Computed values

Hf3S4Se2 (P31m), freestanding sheet, 1 monolayer | rVV10 | ionization energy 6.14 eV
BeCu2GeTe4 (I-4), neutral Ge interstitial, 40-atom cell, from the pure elements | SevenNet-l3i5 (machine-learned potential) | defect formation enthalpy ΔH_f 1.29 eV
(101) Hf2NiZnN surface (P4/nmm), d_slab = 13.0 Å | MACE-MPA-0 (machine-learned potential) | E_surf 1.56 J m⁻²
Sn2BiSb3Te8 (R3m), Si-on-Sb substitution (site 1 of 3), 16.7% Si doping | hybrid DFT (HSE06) | calculated widest DOS gap near the Fermi level E_F 0.294 eV | calculated energy gap between occupied and unoccupied states 0.000 eV
LaTi2Rh2 (I4/mmm), Ba-on-La substitution, substituted fraction x = 1/5 | r²SCAN+rVV10 | substitution energy 1.25 eV
TiTaWMo (F-43m), neutral Mo monovacancy, 32-atom cell, μ_i = μ_i(pure element) | PET-OMAD-S (machine-learned potential) | defect formation enthalpy ΔH_f 2.60 eV
Ca2MnSbO6 (P21/m), Co substituting for Mn, 1 in 4 | hybrid DFT (HSE06) (remark: not the ground state; doubtful: the cell isn't fully relaxed) | calculated widest DOS gap near the Fermi level E_F 1.489 eV | calculated energy gap between occupied and unoccupied states 1.489 eV | net spin magnetisation per cell 14 μB | largest on-site spin moment 3.555 μB
Y2IrPt3Al4 (P-4m2), neutral Pt-on-Ir antisite, 40-atom cell, from the pure elements | MS0 (remark: doubtful: it includes the strain energy of another functional's geometry) | defect formation enthalpy ΔH_f -0.63 eV
Y8RuCu2, (110) film, about 10 Å thick (on the ordered crystal's own axes) | hybrid DFT (HSE06) | calculated E_g 0.00 eV
(110) MoRh3Al2 surface (P4/mmm), d_slab = 6.1 Å | MACE-MPA-0 (machine-learned potential) | E_surf 2.10 J m⁻²
YPd2Ga, (100)-oriented film, thickness ~7 Å, Al replacing the outermost Ga atoms | DFT (r2SCAN) | DOS within ~0.2 eV of E_F 0.612 states/eV per atom
Hf3ZrO (P1), P-on-O substitution (next to 5 Hf and 1 Zr), substituted fraction x = 1/6 | hybrid DFT (HSE06) | substitution energy 3.99 eV
MgBiO3 (R3) | SCAN+rVV10 (remark: doubtful: it includes the strain energy of another functional's geometry) | enthalpy of formation -1.81 eV per atom
Mg4IrRhGe2 (P-6m2) | PET-OMat-S (machine-learned potential) (remark: without LO-TO splitting) | ω_max(Γ) 299 cm-1
Y6ZnSe5 (C2/m), (010) surface, 12.1 Å film | DFT (r2SCAN) | DOS within ~0.2 eV of E_F 0.432 states/eV per atom
Ca4BiTe2Br (Cccm) | r²SCAN+D4 | direction-averaged hole mass m_h (harmonic mean) 0.320 m₀ | median ħω of optical transitions 4.583 eV
GaN, vanadium-on-Ga substitution, substituted fraction x = 1/24 | hybrid DFT (HSE06) | substitution energy -0.68 eV
MgLaSb2 (P4/nmm), neutral La self-interstitial, cell size N_atoms = 64 | DFT (r2SCAN) | largest atomic shift in the host crystal 0.531 Å
HfSnGe2O8 (C2/m), S substituting for O (next to 1 Ge, 1 Hf and 1 Sn), 1 in 24 | hybrid DFT (HSE06) (remark: doubtful) | substitution energy 4.97 eV
ZrPt4Au4 (I4/mmm) | DFT (r2SCAN) | DOS within ~0.4 eV of E_F 0.309 states/eV per atom
Cr2TaNbC4 (R-3m), Hf-on-Nb substitution, substituted fraction x = 1/4 | DFT (r2SCAN) (remark: doubtful: the cells may differ in a second way, such as a distortion that only some of them made, so their differences needn't come from the stated change) | net spin magnetisation per cell 15.42 μB
ScIn3Al4N8 (C2), C-on-N substitution (site 1 of 4), substituted fraction x = 1/16 | DFT (r2SCAN) | a 6.654 Å | length of lattice vector b 9.191 Å | lattice parameter c 6.658 Å | mean dopant–neighbour distance over the 2 closest atoms 1.968 Å | relative variation of the volume per atom 0.944 %
(100) Y5PtS4 surface (I4/mmm), d_slab = 5.9 Å | vdW-DF-cx (remark: doubtful: it includes the strain energy of another functional's geometry) | E_surf 1.47 J m⁻²
W5CrN6 (P3m1), neutral W monovacancy (site 5 of 5), 48-atom cell, μ_i = μ_i(pure element) | DFT (PBEsol) | defect formation enthalpy ΔH_f 2.16 eV